crystal	space group	system	theory	remark	surface energy [J/m^2]
rocksaline MgWN2 (0001)	-	-	r²SCAN	may be polar	3.72
LiAg4Cd7In4Se15I	P1	(11-1) surface	r²SCAN	-	0.35
spinel Y2CdS4	Fd-3m	(111) surface	r²SCAN	-	0.77
Sr23Zr4GeO32 (110)	Cm	-	r²SCAN	-	0.63
BaCaH4	P21/c	(010) surface	r²SCAN	-	0.42
ScHf3O6 (201)	Cmm2	-	r²SCAN	-	1.45
Mo6Ni16Si7 (100)	Fm-3m	no spin	r²SCAN	-	2.47
YHgHf2N2 (10-12)	P63/mmc	-	r²SCAN	-	1.72
CuZn2GaTe4 (102)	I-42m	-	r²SCAN+rVV10	-	0.49
CsBaSiTe3	C2/m	(001) surface	r²SCAN	may be polar	0.53
Hf3WC4 (10-17)	R-3m	-	r²SCAN	perhaps lowered by a distortion	2.69
BiFeO3	Pcca	(012) surface	r²SCAN+U	-	0.70
KCuMgSnS4 (0001)	P31	-	r²SCAN	may be polar	0.42
Ge3SiO8	C2/m	(20-1) surface	r²SCAN	-	1.18
Cs4Bi2O5	Cmcm	(101) surface	r²SCAN+rVV10	perhaps lowered by a distortion	0.29
ScWC2 (10-10)	P63/mmc	-	r²SCAN	-	2.07
Sc2GaTe (10-10)	P63/mmc	-	r²SCAN	-	0.99
Ca2GaPN4 (101)	I-4	-	r²SCAN	may be polar	1.46
ZrIr (211)	Pnma	-	GGA-PBEsol	-	2.02
ZrAsP (001)	P4/nmm	-	r²SCAN	-	0.73
Sr6HfZr2Ge2SiO18 (10-12)	P-3	-	r²SCAN	-	1.28
LiCu2AsS4 (110)	I-4	-	r²SCAN	-	0.49
IrPd4Sb5 (112)	C2/c	-	r²SCAN	-	0.75
Na2Ge2Se5 (100)	Cmcm	-	r²SCAN+rVV10	-	0.27
CuPd2WTe4 (102)	P-42m	-	r²SCAN+rVV10	-	0.73
Fe4Sb2O9 (0001)	P321	-	r²SCAN+U	-	0.02
Zn2GaSbN4 (230)	Pmn21	-	r²SCAN	-	1.33
CsRbF2	Pnma	(122) surface	r²SCAN	-	0.26
Cu2BeSiTe4 (211)	I-42m	-	r²SCAN	-	0.41
Cs2Li3WAs3Se	Pc	(001) surface	r²SCAN	may be polar	0.66
NaNbS6 (131)	Cc	-	r²SCAN+rVV10	-	0.27
Hf2OsTl (103)	P4/mmm	-	r²SCAN	-	1.38